Calculations on the recoil ejection of S from the surface of clean Mo(110) surface after addition of 7.2 S/nm² (kick along the outward normal to the S atom, which has 4 S-Mo bonds to the surface and lies 0.01 Å below the highest atom, 0.84 nm² cell at 0 K, one trajectory after a recoil of 6.345 eV) with r²SCAN molecular dynamics yield an outward normal displacement of S at t = 8.87 fs of 0.53 Å, an outward normal displacement of S at t = 19.83 fs of 1.05 Å, an outward normal displacement of S at t = 35.2 fs of 1.58 Å, an outward normal displacement of S at t = 53.36 fs of 2.01 Å and an outward normal displacement of S at t = 83.08 fs of 2.54 Å.

Calculations on the Zr–vacancy complex (ZrAl–VN) in aluminum nitride (AlN) (charge +1, spin 1/2, about Cs symmetry, nucleus: Al with 3 N at 1.86 to 1.90 Å, 3.04 Å from the atom with the most spin, mean of 2 alike) with DFT-HSE06 (remark: the isotropic part lacks core polarization) yield a ²⁷Al isotropic hyperfine coupling constant of 10.9 MHz and a ²⁷Al anisotropic hyperfine constant b (A∥ = a + 2b) of 3.83 MHz.

With transition-state theory on r²SCAN+rVV10, we obtain for the etch step CF4(g) → CF3 (on 1 Rh) + F (on 3 Rh) (CF4 breaking its C-F bond) on clean Rh(111) (0.99 nm² cell) (remark: not checked against measurements; r2SCAN+rVV10's magnetism here may be an artefact) a log10 of the rate of passing over the activation barrier in s⁻¹ per available site, gas reactant at 1 Torr, 25 °C of -25.5, a log10 of the rate of passing over the activation barrier in s⁻¹ per available site, gas reactant at 1 Torr, 250 °C of -12.6, a log10 of the rate of passing over the activation barrier in s⁻¹ per available site, gas reactant at 1 Torr, 600 °C of -5.5, a log10 of the unimolecular rate constant in s⁻¹ at 25 °C, adsorbed state to transition state of -19.7, a log10 of the unimolecular rate constant in s⁻¹ at 250 °C, adsorbed state to transition state of -5.3 and a log10 of the unimolecular rate constant in s⁻¹ at 600 °C, adsorbed state to transition state of 2.4.

Calculations on the Al-for-Si substitution in the near-interface region of SiO2 on polar-oriented 4H-SiC (1.3 Å into the amorphous SiO2 from interface 2, the C face, (000-1), of 4H-SiC against SiO2, at a site bonded to 1 C + 3 O) with DFT-HSE06 (remark: one site in one model; shallow levels aren't counted) yield a thermodynamically stable charge state with EF at the 4H-SiC valence band maximum of 1 e and a q(EF = EC), 4H-SiC of -1 e.

Calculations on a C atom (in CO; bonded to O, and to Al of the surface) of the adsorbed product of the step CoCp(CO)2 → Co(C5H5)(CO)* + CO* on clean Al(111) (coverage 0.91 per nm²) with r²SCAN ΔSCF on r²SCAN+rVV10 geometries (remark: its lab check passed, but had no case like this; the product may have lower forms) yield a C 1s binding energy (referenced to the Fermi level, calibrated to one measured line) of 285.73 eV.

With DFT-r2SCAN, we obtain for an extra Re atom in amorphous Ni50Ta50 (relaxed from the largest voids, mean over sites) (remark: a learned potential made the glass) a q_Bader(Re) at the energy minimum of -0.98 e, a Bader atomic volume of Re in the relaxed resting position of 18.8 Å3, a μ(Re) at the equilibrium site of 0 μ_B and a nearest-neighbour distance from Re at its equilibrium position of 2.47 Å.

With DFT-r2SCAN, we obtain for a Zn atom (bonded to 4 O; 2.76 Å from the defect) at two interstitial H from a split H2 (charge 0; as one H on metal and a hydroxyl; the metals nearest to either H are Ga at 1.6 Å, Ga at 2.4 Å, Ga at 2.5 Å, Zn at 2.8 Å and Ga at 3.0 Å) in amorphous oxide of Ga and Zn in the atomic ratio 5:1 (remark: not checked against measurements; a learned potential made the glass; with the core hole its sign may differ) an initial-state Zn 1s core-level binding energy shift relative to the Zn average in the defect-free film of -0.11 eV and an initial-state zinc 1s core-electron binding energy minus that of the same atom without the defect of -0.08 eV.

With PBE0-D3(BJ)/SMD//B3LYP-D4, we obtain for the Si–N bond-breaking reaction between H3PO4 and Si(OH)3-NH2 (silicon nitride in the cluster approximation) under aqueous conditions (no further explicit waters, etchant at 1 mol/L, associative path) (remark: this method missed its lab check; ωB97M-V's Si-N barriers are far below those from measured etch rates) an overall free-energy barrier ΔG‡ (25 °C, largest climb from the reactants or any earlier minimum) of 24.3 kJ mol⁻¹ and a per-bond log10 TST rate (rate in s⁻¹) for 1 M etchant at T = 25 °C of 8.5.

Calculations on an In atom (bonded to 6 O; 3.07 Å from the defect) at interstitial H (charge -1; as H on metal; nearest metals Ga at 1.6 Å, In at 2.6 Å, Ga at 2.7 Å, Zn at 2.7 Å and Ga at 2.8 Å) in amorphous In-Ga-Zn oxide (In:Ga:Zn = 2:1:1) with DFT-r2SCAN (remark: not checked against measurements; a learned potential made the glass; usually not the lowest form at this charge; without the cell's charged background, about 0.2 eV higher per unit of positive charge; with the core hole its sign may differ) yield an initial-state In 1s core-level binding energy shift relative to the In average in the defect-free film of -0.20 eV and an initial-state indium 1s core-electron binding energy minus that of the same atom without the defect of 0.08 eV.

Calculations on RhCl(CO)2 + GeH4 → RhH(CO)2 + GeH3Cl (gas-phase ligand exchange) with ωB97X-D3(BJ) yield a ΔS_rxn at 298 K and 1 bar of 22.8 J/(mol K) and a zero-point energy correction to the reaction enthalpy of -0.6 kJ mol⁻¹.

With DFT-HSE06, we obtain for Mn on Ga's site next to interstitial Li in wurtzite GaN [P63mc] (charge +1, spin 2, about C1 symmetry, nucleus: N with 1 Li at 1.93 Å, 3 Ga at 1.95 to 1.99 Å and 1 Mn at 2.13 Å, 2.13 Å from the atom with the most spin) a ¹⁴N Fermi contact hyperfine constant of 5.19 MHz, a ¹⁴N anisotropic hyperfine constant b (A∥ = a + 2b) of 0.65 MHz, an e²Qq/h (¹⁴N) of -0.90 MHz, a ηQ of 0.49, a N↑ − N↓ in the atom's Voronoi cell of 0.060 electrons and a PAW-sphere s spin population of the atom of 0.007 electrons.

With RPBE//rev-vdW-DF2, we obtain for CH3CH(CH3)OH(ads) → CH3C(CH3)OH(ads) + H(ads) on Ru(0001) with 1.3 nm⁻² of preadsorbed hexafluoroacetylacetonate (1.59 nm² cell, hfac: hexafluoroacetylacetonate) (remark: the clean surface's cell may differ in width) a ΔEa,app (covered − clean), with gas-phase reference states of -0.14 eV.